Calculated properties

[ωB97M(2) with measured sublimation enthalpies] deposition of Mo(s) from MoCl₅(g) and 5/2 SiH₄(g), releasing 5/2 SiCl₂(g) and 5 H₂(g) (remark: the same calculation in ωB97M-V missed its lab check): change in enthalpy on reaction, ΔH, at 298 K = -0.74 eV
[CCSD(T) with measured sublimation enthalpies] the reaction Ir(CH2CHCHCH2)Cp(g) + 47/4 O2(g) → Ir(s) + 9 CO2(g) + 11/2 H2O(g): change in enthalpy on reaction, ΔH, at 298 K = -53.47 eV
[CCSD(T) with measured sublimation enthalpies] reaction Ru(CH3)Cp(CO)2(g) + 14 O3(g) → Ru(s) + 8 CO2(g) + 4 H2(g) + 14 O2(g): change in enthalpy on reaction, ΔH, at 298 K = -51.34 eV
[ωB97M-V with measured sublimation enthalpies and rev-vdW-DF2's formation energy of the solid] reaction Mo((CH3)3CN)2(N(CH3)2)2(g) + Si2Cl6(g) + 4 H2(g) → MoSi2(s) + 2 CH3C(CH2)CH3(g) + 2 CH3NCH2(g) + 6 HCl(g) + 2 NH3(g) (remark: this method missed its lab check): change in enthalpy on reaction, ΔH, at 298 K = 3.45 eV
[ωB97M(2) with measured sublimation enthalpies] reaction Rh(acac)3(g) + 9 Zn(C2H5)2(g) → Rh(s) + 9 Zn(g) + 45/2 C2H4(g) + 6 CO(g) + 21/2 H2(g), acac: acetylacetonate (remark: the same calculation in ωB97M-V missed its lab check): change in enthalpy on reaction, ΔH, at 298 K = 26.28 eV